DFT results

Crystal & Space group & Theory & Result \\
\hline
NaGe2N3 & Cc & r2SCAN & crystallographic density Dx 4.82 g cm⁻³; cohesive energy of the solid 4.09 eV per atom \\
SrMg2As2 & P-3m1 & r2SCAN+rVV10 & crystallographic density Dx 3.83 g cm⁻³; energy relative to competing phases -130 meV/atom; cohesive energy of the solid 3.50 eV per atom \\
LiRuF6 & P-31c & r2SCAN & crystallographic density Dx 3.81 g cm⁻³; energy relative to competing phases 6 meV/atom; cohesive energy of the solid 3.98 eV per atom \\
Cs6AlSb3 & P21/m & r2SCAN+rVV10 & crystallographic density Dx 4.54 g cm⁻³; energy relative to competing phases -53 meV/atom; cohesive energy of the solid 2.32 eV per atom \\